Simulation summary

## gaseous SiF2(NH3), name: amminedifluorosilicon
CCSD(T)//ωB97X-D3(BJ) results
remark: not checked against measurements; the ion is at best metastable
anion vertical detachment energy (the anion is in loosely held pieces): 0.73 eV

## gaseous SiF4, name: silicon tetrafluoride
r²SCAN-D4//ωB97X-D3(BJ) results
remark: not checked against measurements; the ion is at best metastable
anion vertical detachment energy: 2.31 eV

## gaseous InMe2(dmp), name: (3-dimethylaminopropyl)dimethylindium (DADI)
r²SCAN-D4//ωB97X-D3(BJ) results
remark: not checked against measurements; the ion is at best metastable
anion vertical detachment energy (the anion is rearranged): 1.14 eV

## gaseous BH(OH2), name: aquahydridoboron
PBE0-D3(BJ)//ωB97X-D3(BJ) results
remark: not checked against measurements; more diffuse functions might bind the anion more
anion vertical detachment energy (the anion is in loosely held pieces): 0.21 eV

## gaseous CH2=CMeCOOMe, name: methyl methacrylate
B2GP-PLYP-D3(BJ)//ωB97X-D3(BJ) results
remark: not checked against measurements; the ion is at best metastable
anion vertical detachment energy: 0.11 eV

## gaseous Sn(allyl)Cl3, name: (allyl)trichlorotin
r²SCAN-D4//ωB97X-D3(BJ) results
remark: not checked against measurements; not a one-electron transition, so may not be a spectrum's first strong band
anion vertical detachment energy (the anion is in loosely held pieces): 4.15 eV

## gaseous Ru(Me-amd)2, name: bis(N,N'-dimethylacetamidinato)ruthenium
PBE0-D3(BJ)//ωB97X-D3(BJ) results
remark: not checked against measurements; more diffuse functions might bind the anion more
anion vertical detachment energy: 0.25 eV

## gaseous HfCpCl, name: chloro(cyclopentadienyl)hafnium
r²SCAN-D4//ωB97X-D3(BJ) results
remark: not checked against measurements
anion vertical detachment energy: 0.70 eV